formula	system	theory	remark	result
O vacancy in the vicinity of the a-InGaZn4O7/a-HfO2 interface	at a depth of 5.1 Å in amorphous InGaZn4O7 from interface 2, with 2 Ga and 2 Zn nearest neighbors	DFT-r2SCAN	one site in one model; one charge is only metastable; the defect moves or rebonds away from this site; a lower structure may be missing; the same calculation in HSE06 missed its lab check	(+2/+1) charge transition level above the VBM of amorphous InGaZn4O7 3.35 eV
interstitial O atom in the vicinity of the a-Al2O3/a-InGaZn4O7 interface	5.4 Å from interface 2 in a-Al2O3, bonded to 1 O for q = +2 and to 4 Al for q = -2	TASK	one site in one model; the glass itself may hold the carrier; the defect moves or rebonds away from this site; the same calculation in HSE06 missed its lab check	(+2/0) charge transition level above the VBM of amorphous InGaZn4O7 0.06 eV